Task: estimate the HSE06 result for neutral antisite In on the Zn sublattice in La2ZnIn intermetallic (space group P4/mmm, tetragonal) (supercell size: 32 atoms).
Answer: density of states N(E) averaged over approximately EF ± 0.4 eV 0.669 states/eV per atom

Q: What does BLYP give for FeCo2NiB4 (space group Pm)?
A: The density of states N(E) averaged over approximately EF ± 0.4 eV is 0.391 states/eV per atom.